[LDA] orthorhombic MoW (Amm2, no. 38): theoretical band gap = 0.00 eV
[HSE06] Ba2AlO3Br (P4/nmm): theoretical band gap = 4.57 eV
[vdW-DF-cx] tetragonal MgGa₂SnN₄ (I-42m, no. 121): theoretical band gap = 1.32 eV
[HSE06+D3(BJ)] monoclinic W₂MoS₆ (Cm, no. 8): theoretical band gap = 1.29 eV
[HSE12s] tetragonal LaIn₂Al₂ (I4/mmm, no. 139): theoretical band gap = 0.00 eV
[r2SCAN+SOC] orthorhombic YLu₃Zr₂P₆ (Amm2, no. 38), +1.5% biaxial strain in the (010) plane, other dimensions held: theoretical band gap = 0.00 eV
[PBEsol] triclinic Zn₂SiGePAs₃ (P1, no. 1): theoretical band gap = 0.76 eV
[M05-2X] InAl4P5 (R3m), +1% biaxial strain in the (0001) plane: theoretical band gap = 3.92 eV